DFT results

PBEsol on rescaled r²SCAN geometries gives migration of the Cl interstitial in molybdenum hemicarbide (Mo$_2$C) (space group Pbcn, no. 60) (remark: not checked against measurements; the lowest interstitial has a host atom off its site, which may take a high barrier to reach; in the undisturbed crystal it would dissolve less, bind to vacancies more strongly and perhaps move faster; the small cell strains the saddle, raising its energy; reaching this path from the most stable site may cost more) a migration barrier for diffusion within the (010) plane (without zero-point energy) of 2.37 eV and a migration barrier for diffusion within the (010) plane (with zero-point energy from r2SCAN) of 2.36 eV.

PBEsol on rescaled r²SCAN geometries predicts that migration of the He interstitial in titanium disilicide (TiSi$_2$) (space group Cmcm, no. 63) (remark: not checked against measurements; the barrier within one plane is at rougher settings; reaching this path from the most stable site may cost more) has a migration barrier for diffusion within the (010) plane (without zero-point energy) of 1.13 eV and a migration barrier for diffusion within the (010) plane (with zero-point energy from r2SCAN) of 1.09 eV.